Computed values

monoclinic ordered Al₀.₅Ga₀.₅ [#8] by hybrid DFT (HSE06) (remark: doubtful: the cell and its end members may not have kept one structure) -> energy of mixing from Ga and Al in the R-3m structure -29.70 meV/atom